Computed values

vacancy-compensated Y-doped Pca2₁ Hf₀.₂₅Zr₀.₇₅O₂, Y on 12.5% of cation sites and vacancies on 3.12% of O sites, cell and ions relaxed to zero stress, single Zr₂₁Hf₇Y₄O₆₂ SQS cell, single-domain state, 1 along the long axis, 3 along P measured from the fluorite phase by HSE06 (remark: not checked against measurements; a more distorted form of the stress-free polar phase is lower) -> piezoelectric constant d33 -1.1 pm/V, piezoelectric constant d31 0.3 pm/V, piezoelectric constant d32 -2.1 pm/V, piezoelectric constant d15 1.9 pm/V, piezoelectric constant d24 10.6 pm/V, piezoelectric constant d33,f of a clamped film (along c) -1.78 pm/V
aqueous-phase scission of the gallium–nitrogen bond in Ga(OH)₂(H₂O)-NHGa(OH)₂(H₂O) (a molecular model for GaN) by the HF₂⁻ ion, explicit solvation by 3 further H2O, 1 mol dm⁻³ etchant, mechanism in which the metal first coordinates the new ligand by PBE0-D3(BJ)/SMD//B3LYP-D4 (remark: this method missed its lab check; the change with temperature is unreliable; the metal has fewer neighbors than in many solids, so may react far more easily than its film; the metal may hold too few waters; ωB97M-V's barriers on metals are below measured ones; forms with a further bridge, which can be much lower, were left out) -> log10 of the Eyring rate per bond in s⁻¹ (80 °C, 1 mol/L of etchant) 4.5
m-ZrO₂, C atom occupying an O lattice site (C_O), charge +2, spin 1, on the O site with 3 Zr at a mean 2.09 Å, about C1 symmetry, nucleus: Zr with 6 O at 2.03 to 2.19 Å and 1 C at 2.40 Å, 2.4 Å from the atom with the most spin by HSE06 (remark: this charge is never the stable one; the ground state is unsure; the isotropic part is numerically unsure by about 3 MHz; the isotropic part lacks core polarization) -> principal ⁹¹Zr hyperfine value (smallest in size) -3.20 MHz, principal ⁹¹Zr hyperfine value (middle in size) 12.6 MHz, principal ⁹¹Zr hyperfine value (largest in size) 13.8 MHz
vacancy-compensated Ca-doped Pca2₁ ZrO₂, Ca on 9.38% of cation sites and vacancies on 4.69% of O sites, cell and ions relaxed to zero stress, single Zr₂₉Ca₃O₆₁ SQS cell, single-domain state, 1 along the long axis, 3 along P measured from the fluorite phase by r2SCAN+rVV10 (remark: not checked against measurements; the polar phase is strongly distorted; functionals disagree widely) -> piezoelectric constant e33 -0.80 C/m²
Al2 Co1 Y1 (Cmcm, No. 63), r2SCAN cell and atomic positions, with b > c > a by LAK -> ballistic conductance per area (across the (001) plane) 0.544 ×10¹⁵ S/m², ballistic conductance per area (across the (100) plane) 0.629 ×10¹⁵ S/m², ballistic conductance per area (across the (010) plane) 0.390 ×10¹⁵ S/m², ballistic conductance per area (across the (110) plane) 0.610 ×10¹⁵ S/m², ballistic conductance per area (across the (101) plane) 0.621 ×10¹⁵ S/m², ballistic conductance per area (across the (011) plane) 0.526 ×10¹⁵ S/m²
Ru(0001) (clean surface), C atom (bonded to 3 H and S) of intact adsorbed MeSO3H, adsorbate coverage of 0.99 per nm² by r2SCAN on r2SCAN+rVV10 geometries (remark: at best metastable, as a reacted form is lower; the hole is probably overscreened in this small cell; a charge-transfer final state, so the main line may lie higher) -> Bader charge of C (with the core hole, counting its charge) -1.20 e, adsorbate's gain of Bader electrons with the core hole (which overstates the charge transfer) 0.58
InGaZnO₄ in the amorphous state, O atom (bonded to 2 In and 1 Zn; to 3 In and 1 Zn without the defect; 3.85 Å from the defect) at an O vacancy holding one H (charge -1; as H on metal; the missing O was bonded to 1 In, 1 Ga and 1 Zn; nearest metals Ga at 1.4 Å, In at 1.7 Å, Zn at 2.2 Å, Zn at 3.3 Å and In at 3.5 Å) by r2SCAN (remark: not checked against measurements; a learned potential made the glass; metals trap two of the electrons, and in HSE06 such forms are almost never as stable as charge +1; without the cell's charged background, about 0.2 eV higher per unit of positive charge; with the core hole its sign may differ) -> initial-state O 1s binding-energy shift (relative to its element's mean in the defect-free film) -0.35 eV, initial-state O 1s binding-energy shift (relative to the same atom without the defect) -0.14 eV
cristobalite-like GeSe₂ (I4̄2d, No. 122), N atom occupying a Se lattice site (N_Se) by DD-RSH-CAM (remark: a charge may not be stable; a lower state may be missing; this method missed its lab check) -> transition level above valence band (+2/+1) 0.02 eV, transition level below conduction band (+2/+1) 2.87 eV
ligand-exchange equilibrium [WO₂(OH)₂(H₂O)₂] + H₂O₂ ⇌ [WO(O₂)(OH)₂(H₂O)₂] + H₂O in water, ligand, in any protonation state: peroxide by DLPNO-CCSD(T)/CBS//B3LYP-D4 plus ωB97M-V/SMD solvation with no outer waters (remark: not checked against measurements, and ωB97M-V/SMD's mean absolute error on binding constants is 8.1 log units) -> log10 of the equilibrium constant at 25 °C 2.7
amorphous In-Ga-Zn oxide (In:Ga:Zn = 1:1:2), Ga atom (bonded to 4 O; 3.96 Å from the defect) at interstitial H (charge -1; as H on metal; nearest metals Ga at 1.6 Å, Ga at 2.4 Å, In at 2.4 Å, Zn at 2.5 Å and Zn at 3.2 Å) by HSE06 on r2SCAN geometries (remark: such values missed their lab check; a learned potential made the glass; usually not the lowest form at this charge) -> quadrupole coupling C_Q of ⁷¹Ga -25.6 MHz
amorphous In-Ga-Zn oxide (In:Ga:Zn = 1:1:4), Zn atom (bonded to 4 O; 2.42 Å from the defect) at interstitial H (charge +1; as a hydroxyl; nearest metals Zn at 2.3 Å, Zn at 2.4 Å, Zn at 2.4 Å, In at 2.5 Å and Zn at 2.6 Å) by LAK on r2SCAN geometries (remark: such values missed their lab check; a learned potential made the glass; includes a lasting rearrangement of the glass) -> quadrupole coupling C_Q of ⁶⁷Zn 11.3 MHz
acidic Hf–N hydrolysis of Hf(OH)₃-NHHf(OH)₃ (oxidized Hf nitride surface cluster) with H₃O⁺(aq), 3 extra explicit H2O, [etchant] = 1 M, hydrolysis pathway by LC-ωPBE-D3(BJ)/SMD//B3LYP-D4 (remark: this method missed its lab check; includes the metal's uptake of water; the metal may hold too few waters; forms with a further bridge, which can be much lower, were left out) -> Gibbs energy of the reactant complex relative to the separated reactants (25 °C) -178.8 kJ/mol, Gibbs energy of the product complex relative to the separated reactants (25 °C) -245.7 kJ/mol
the gas-phase reaction InF(OH)2 → In(OH)2 + F by a collision-limit estimate on ωB97M(2)//PBE0-D3(BJ) (remark: not checked against measurements) -> log10 of an upper bound on the high-pressure rate constant in s⁻¹ (200 °C) -32.4, log10 of an upper bound on the high-pressure rate constant in s⁻¹ (300 °C) -23.8, log10 of an upper bound on the high-pressure rate constant in s⁻¹ (400 °C) -17.7
*SiH₂ → *SiH + *H on NiSi₂(111) (Si-terminated) by harmonic transition-state theory on r2SCAN+rVV10//rev-vdW-DF2 (remark: the same calculation in rev-vdW-DF2 missed its lab check on barriers) -> log10 of the forward rate constant in s⁻¹ (200 °C) 9.1, log10 of the forward rate constant in s⁻¹ (300 °C) 9.8, log10 of the forward rate constant in s⁻¹ (400 °C) 10.3, log10 of the backward rate constant in s⁻¹ (300 °C, per site at unit coverages) 8.4
CH₂NH* → CH₂* + NH* on Mo(111) by RPBE//rev-vdW-DF2 -> activation barrier from the adsorbed reactant 1.04 eV, energy of the transition state relative to the gas-phase reactant -0.56 eV
an isolated pair of neutral B and Na atoms, lowest electronic state found, relative to the separate atoms by scalar-relativistic MP2 (remark: not checked against measurements) -> interaction energy (0.05 Å apart) 11364.7 eV, interaction energy (0.07 Å apart) 7280.3 eV, interaction energy (0.1 Å apart) 4361.1 eV, interaction energy (0.125 Å apart) 3069.7 eV, interaction energy (0.15 Å apart) 2257.1 eV, interaction energy (0.2 Å apart) 1343.3 eV
H at an interstitial site in amorphous In-Ga-Zn oxide (In:Ga:Zn = 2:1:2 at. ratio), 161-atom supercell, sample 2 by HSE06 + transition-state theory with r2SCAN prefactors (remark: a learned potential made the glass; the activation energy is too high, to judge by measurements) -> activation energy of the defect's diffusivity (charge +1, 100 to 400 °C) 1.52 eV, log10 of the diffusivity's Arrhenius prefactor in cm²/s (charge +1, 100 to 400 °C) -0.8
the aqueous cleavage of the Ga-N bond of Ga(OH)2(H2O)-NHGa(OH)2(H2O) (a cluster model of GaN) by acid hydrolysis with H3O⁺, 3 further explicit waters, etchant at 1 mol/L, hydrolysis by PBE0-D3(BJ)/SMD//B3LYP-D4 (remark: this method missed its lab check; the metal has fewer neighbors than in many solids, so may react far more easily than its film; the metal may hold too few waters; ωB97M-V's barriers on metals are below measured ones; forms with a further bridge, which can be much lower, were left out) -> Gibbs energy barrier at 25 °C (largest rise from the reactants or any minimum reached first) 60.1 kJ/mol, log10 of the Eyring rate per bond in s⁻¹ (25 °C, 1 mol/L of etchant) 2.3
the asymmetric 96° grain boundary (1 -13 4)/(-1 5 5) in C49 ZrSi2 by r2SCAN + Landauer transport (remark: this method missed its lab check on pure metals' clean boundaries; may not be converged) -> specific resistance 3.32 fΩ m², mean electron reflection probability (incident from the (1 -13 4) grain) 50.6 %, mean electron reflection probability (incident from the (-1 5 5) grain) 55.6 %, Landauer conductance per area 0.1601 ×10¹⁵ S/m²
gas-phase reaction RhI2 → RhI + I by a collision-limit estimate on ωB97M(2)//PBE0-D3(BJ) (remark: not checked against measurements; a ground state's spin is unsure; spin-orbit coupling is treated only roughly) -> log10 of an upper bound on the high-pressure rate constant in s⁻¹ (200 °C) -5.3, log10 of an upper bound on the high-pressure rate constant in s⁻¹ (300 °C) -1.5, log10 of an upper bound on the high-pressure rate constant in s⁻¹ (400 °C) 1.1
hexagonal La₂O₃, Sb atom occupying a La lattice site (Sb_La) by r2SCAN -> distance from the Sb atom to its nearest neighbour, O (charge +2) 2.01 Å, displacement of the Sb atom from the lattice site (charge +2) 0.23 Å, distance from the Sb atom to its nearest neighbour, O (charge 0) 2.06 Å, displacement of the Sb atom from the lattice site (charge 0) 0.20 Å
H–Li pair (neutral atoms, isolated), state: lowest found, energy reference: free atoms by scalar-relativistic ωB97M-V (remark: not checked against measurements) -> interaction energy (0.25 Å apart) 64.81 eV, interaction energy (0.3 Å apart) 47.64 eV, interaction energy (0.35 Å apart) 36.59 eV, interaction energy (0.4 Å apart) 28.83 eV, interaction energy (0.45 Å apart) 23.56 eV, interaction energy (0.5 Å apart) 18.33 eV
Al (Fm3̄m, No. 225), [100] tensile test at a constant confining pressure of 8 GPa, other stresses relaxed, stress and strain measured from the hydrostatically compressed state by RPBE -> true tensile stress (at 15% tensile strain) 12.4 GPa
gas-phase dissociative ionization e⁻ + Fe(OH)(Me-amd) → Fe(Me-amd) + OH⁺ + 2 e⁻, Me-amd: N,N'-dimethylacetamidinato by r2SCAN-D4//ωB97X-D3(BJ) (remark: not checked against measurements; a ground state's spin is unsure) -> thermochemical threshold energy at 0 K 17.65 eV